β-TaRu by DFT-r2SCAN => states at the Fermi level 0.99 per eV per atom